DFT results

With rev-vdW-DF2, we obtain for the band of the C-O stretch of O bonded to C and Hf (mixed with the rock of CH3 bonded to C; the higher in wavenumber of 2 such; one mode per cell) at the reacting site after the step O-H* + Hf(OiPr)4 → O-Hf(OiPr)3* + iPrOH on (101)-oriented alpha-cristobalite SiO2 with 4.9 Q3 Si-OH surface sites per nm² (simulation cell of 1.6 nm²) (remark: not checked against measurements; the product may have lower forms) a per-cell infrared absorption intensity for light polarized normal to the surface of 9.5 km/mol.